Formula, System, Functional, Remark, "Adsorption energy of the intact molecule, negative when bound [eV]"
amorphous HfO2 with 6.7 OH per nm², "tetrakis(dimethylamido)hafnium adsorbed on a full inhibitor layer of butyltrihydroxysilane (bound by Si(nBu)(OH)3 + OH* → SiC4H11O3* + H2O; 4.2 per nm²), less one molecule per cell,, 1.19 nm² cell", rev-vdW-DF2//r2SCAN+rVV10, not checked against measurements; one patch of a glass that a learned potential made; the reference layer relaxed to a lower form, -0.88
"TiN(111) with the next layer's N sites all occupied by O, H on one in three O, and the product of WCl5 reacting at O-H* to give O-WCl4* and HCl", "H2 adsorbed, surface cell area 0.93 nm²", optB88-vdW//r2SCAN+rVV10, not checked against measurements; the precursor's own reaction is doubtful, 0.06